Calculated properties

AlInB₂Sb₄ (space group Cm, No. 8) by PET-OMat-S (machine-learned potential) -> Debye characteristic temperature from elastic data 260.4 K
beta-gallium sesquioxide(100) surface (space group C2/m, No. 12), 6.0 Å film by PBE -> calculated electronic band gap 2.29 eV; vs lab value: bulk Ga2O3 (β, C2/m): optical gap = 4.7 eV (single crystal, (100) face, UV transmission)
Sb₂Te₂S, 2D slab by LDA -> conduction band minimum below the vacuum level 4.52 eV
ordered InSe₀.₅S₀.₅ (space group R3m, No. 160), 2D slab, 3 layers by PBE+D3 (remark: doubtful) -> ionisation energy 5.96 eV
ordered WS₁.₂₅Se₀.₇₅ (space group Cm, No. 8), neutral selenium vacancy (V_{Se}) (site 2 of 3), 24-atom cell by r2SCAN -> calculated width of the largest electronic gap close to E_F 0.567 eV, calculated highest occupied to lowest unoccupied eigenvalue gap 0.567 eV
montroydite (mercury monoxide) (space group Pnma, No. 62), nitrogen at the oxygen position (N_{O}), 1 in 16 by r²SCAN+D4 -> net magnetic moment of the simulation cell (spin only) 1 μB, highest spin magnetic moment among all atomic sites 0.656 μB
Sn₄TiS₁₀ (space group C2/m, No. 12), 2D slab, 1 layer by LDA -> conduction band minimum below the vacuum level 6.09 eV
NiPt₃Si₄ (space group Pm, No. 6), antimony at the silicon position (Sb_{Si}) (next to 2 Ni, 4 Pt and 2 Si), 6.25% Sb by PBEsol -> cell length a 5.481 Å, b-axis lattice constant 3.589 Å, lattice constant c 5.884 Å, average bond length at the dopant site (8 nearest neighbors) 2.684 Å, change in average atomic volume 2.255 %
NiMn₂O₃(101̄0) surface (space group P3̄m1, No. 164), 8.0 Å film by MACE-MPA-0 (machine-learned potential) -> surface energy 1.75 J m-2
ordered Sn₀.₅Ge₀.₂₅Si₀.₂₅ (space group P3m1, No. 156), neutral tin vacancy (V_{Sn}) (next to 4 Sn), 32-atom cell, from the pure elements by PBEsol -> defect formation enthalpy ΔH_f 0.71 eV
RhLaSi₃(100) surface (space group I4mm, No. 107), 8.5 Å film by PBEsol -> surface energy 1.35 J m-2
NbSi₅C₃Ge₃ (space group P3m1, No. 156), nitrogen at the carbon position (N_{C}) (site 3 of 3), 16.7% N by GFN1-xTB (tight binding) -> DOS within ~0.4 eV of E_F 0.559 states/eV per atom